First-principles data

| Compound | Space group | System | Method | Remark | Result | measured |
|---|---|---|---|---|---|---|
| CsMoF3 | Pm-3m | on the lattice of CsMnF3 | GGA-PBEsol | doubtful | near-Fermi-level density of states (DOS, window half-width ≈ 0.4 eV) 0.758 states/eV per atom | - |
| BST50 | Cm, no. 8 | biaxially strained by +1% in the (001) plane | rigid-ion Morse (force field) | doubtful | lowest zone-centre optic mode frequency (negative when imaginary) 115.2 cm-1 | - |
| NaYAsBr | R3m | +1% biaxial strain in the (0001) plane | GW (G0W0 from PBEsol) | - | calculated smallest direct gap 3.088 eV | - |
| YScN2 | P4/mmm | +1.6% uniaxial strain along [110] | GGA-PBE | doubtful: the gap is so narrow that the bands may be crossed or inverted | calculated smallest direct gap 0.053 eV | - |
| Mn-Fe-Pt-Ni compound MnFePtNi | P4mm, no. 99 | - | GGA-PBEsol | - | net spin moment 1.8 Bohr magnetons per atom | - |
| NaIO2F2 | Cmcm, no. 63 | - | HSE06@PBE | - | calculated VBM–CBM gap 5.7 eV | - |
| zinc nickel oxide (ZnNi2O4) | Fd-3m, no. 227 | without spin polarization | revPBE | doubtful: it includes the strain energy of another functional's geometry | energy with respect to the ferromagnetically initialized state 138.8 meV per Ni atom | - |
| Cu3IBr2 | P-3m1, no. 164 | - | GGA-PBE | - | volume per atom 21 Å³/atom | - |
| strontium silver nickel arsenide (SrAgNiAs2) | I-4m2, no. 119 | biaxially strained by +1% in the (001) plane | MACE-MPA-0 (machine-learned potential) | - | energy relative to the unstrained structure 1.055 meV per atom; average in-plane stress (σxx + σyy)/2 (tensile > 0) 0.812 GPa | - |
| HfZrS3Se | P3m1 | -1% uniaxial strain along [0001] | DFT-LDA | - | me* 0.48 m₀ | - |
| yttrium chromium manganese oxide (Y2CrMnO6) | P-6m2, no. 187 | biaxially strained by +1.2% in the (10-10) plane | GGA-PBE | - | lattice constant c 11.80 angstrom; theoretical density 4.924 g/cm3; average nearest-neighbor distance 2.018 angstrom; minimum distance from Y to its nearest neighbors 2.269 angstrom; maximum first-shell Y–neighbour separation r_max 2.300 angstrom; lattice strain perpendicular to the (10-10) planes -1.266 % | - |
| AuLiAl4 | Cccm | - | GGA-PBEsol | - | theoretical density 5.374 g/cm3; average nearest-neighbor distance 2.599 angstrom; unit-cell parameter a 4.948 angstrom; cell parameter along the b axis 8.898 angstrom; lattice constant c 8.753 angstrom; ⟨dNN⟩ (Li site, 10-fold coordination) 2.624 angstrom | - |
| SnSb7 | R3m | - | GGA-PBE | - | near-Fermi-level density of states (DOS, window half-width ≈ 0.2 eV) 0.332 states/eV per atom | - |
| SiSn | I-4m2, no. 119 | - | DFT-LDA | - | near-Fermi-level density of states (DOS, window half-width ≈ 0.2 eV) 0.395 states/eV per atom; Fermi-surface average of vF 12.62 10⁵ m/s | - |
| sodium lithium mercury telluride (NaLiHgTe2) | P-4m2, no. 115 | - | AM05 | - | C13 26.88 GPa; C33 48.25 GPa; C44 9.33 GPa; νH 0.355; polycrystalline P-wave velocity 2.981 km/s; vt (polycrystal) 1.412 km/s | - |
| rock salt vanadium carbide | Fm-3m, no. 225 | biaxially strained by +0.8% in the (001) plane | GGA-PBEsol | without LO-TO splitting | highest phonon wavenumber at q = 0 (without LO–TO splitting) 577 cm-1 | - |
| iron nickel boride (FeNiB2) | Pmn21, no. 31 | - | DFT-LDA | doubtful | near-Fermi-level density of states (DOS, window half-width ≈ 0.2 eV) 0.277 states/eV per atom | - |
| MnZnOS | P3m1 | -1.5% uniaxial strain along [0001] | SevenNet-l3i5 (machine-learned potential) | without LO-TO splitting | highest phonon wavenumber at q = 0 (without LO–TO splitting) 408 cm-1 | - |
| lanthanum osmium antimonide (LaOs4Sb12) | Im-3, no. 204 | under 6 GPa pressure | r²SCAN | doubtful | near-Fermi-level density of states (DOS, window half-width ≈ 0.4 eV) 0.305 states/eV per atom | - |
| WMoS3Te | P3m1, no. 156 | biaxially strained by -1.5% in the (0001) plane | GW (G0W0 from LDA) | - | calculated VBM–CBM gap 1.0 eV | - |
| scandium indium gallium nitride (ScInGaN3) | P3m1, no. 156 | +2.25% axial strain in the [1-100] direction | HSE03 | - | calculated VBM–CBM gap 1.6 eV | - |
| sodium lanthanum tin oxide (NaLaSn2O6) | Pmm2, no. 25 | - | HSE06@PBE | - | calculated smallest direct gap 4.136 eV | - |
| Ba2ZrGeO6 | Amm2, no. 38 | keeping the Pb2ZrGeO6 lattice | DFT-LDA | - | me* 0.40 m₀ | - |
| Ge2NCl | Pmn21 | - | DFT-LDA | - | volume per atom 16 Å³/atom | - |
| wurtzite gallium phosphide | P63mc, no. 186 | - | PET-MAD-S 1.6 (machine-learned potential) | - | Hill-averaged shear modulus GH 50.41 GPa; E_VRH 124.9 GPa; C11 152.9 GPa; C12 51.05 GPa; C13 32.47 GPa; C33 179.2 GPa | GaP (F-43m): shear modulus 56.5 GPa, Young's modulus 142 GPa |
| cesium copper trichloride | C2221, no. 20 | biaxially strained by -1% in the (001) plane | BLYP+D3 | - | calculated smallest direct gap 0.294 eV | CsCuCl3 (hexagonal, P6122): optical gap 2.2 eV (film, 298 K, direct, UV-Vis Tauc plot) |
| Nb-W-Mo compound NbWMo5 | Fmm2, no. 42 | -1.6% axial strain in the [001] direction | MS2 | - | calculated VBM–CBM gap 0.0 eV | - |
| lead cadmium telluride (PbCdTe2) | Cm, no. 8 | - | GGA-PBEsol | - | calculated smallest direct gap 1.197 eV | - |
| platinum cobalt nickel silicide (PtCoNi2Si2) | P3m1, no. 156 | - | GGA-PBE | - | volume per atom 12 Å³/atom | - |
| SnOSe | P213, no. 198 | - | GGA-PBE | doubtful | near-Fermi-level density of states (DOS, window half-width ≈ 0.4 eV) 0.066 states/eV per atom | - |
| indium bismuthide | P4/nmm, no. 129 | biaxially strained by +0.5% in the (001) plane | DFT-LDA | - | near-Fermi-level density of states (DOS, window half-width ≈ 0.2 eV) 0.282 states/eV per atom | - |
| SbNi6AsO12 | F-43m | - | r²SCAN | - | net spin moment 0.5 Bohr magnetons per atom | - |